Simulation summary

formula & symmetry & case & functional & remark & effective density of states (300 K) [×10¹⁹ per cm³] & calculated Seebeck coefficient S at 300 K and 1 × 10¹⁸ cm⁻³ [μV K⁻¹] & modelled peak thermoelectric power factor at 300 K [μW/(cm K²)] & high-frequency dielectric constant & static dielectric constant ε$_{0}$ & maximum phonon energy [meV] \\
\hline
CdI2-type stannic selenide & - & holes & PBEsol on HSE06 bands + spin-orbit coupling & Along at least one direction, the mobility isn't converged & 12 & 590 & 14 & 9.80 & 17.8 & 31 \\
bromellite (beryllium monoxide) & - & holes & PBEsol on HSE06 bands + spin-orbit coupling & Along at least one direction, the mobility isn't converged; The power factor isn't converged with the carriers' mesh of wavevectors & 7.7 & 560 & 43 & 2.90 & 6.9 & 137 \\
antimonselite (diantimony triselenide) & - & negative charge carriers (e⁻) & PBEsol on HSE06 bands + spin-orbit coupling & Along at least one direction, the mobility isn't converged & 2.1 & -450 & 7.9 & 15.0 & 71.7 & 28 \\
lead monosulfide & Pnma, No. 62 & negative charge carriers (e⁻) & PBEsol on HSE06 bands + spin-orbit coupling & - & 0.99 & -390 & 7.9 & 11.9 & 50.5 & 31 \\
CuBSeS & Cc, No. 9 & holes & PBEsol on HSE06 bands + spin-orbit coupling & Along at least one direction, the mobility isn't converged; The power factor isn't converged with the carriers' mesh of wavevectors & 1.2 & 380 & 34 & 7.90 & 9.0 & 81 \\
digallium pentatelluride & I4/m, No. 87 & negative charge carriers (e⁻) & PBEsol on HSE06 bands + spin-orbit coupling & The mobility isn't shown to be converged with the carriers' mesh of wavevectors & 1.2 & -380 & 17 & 12.9 & 21.3 & 29 \\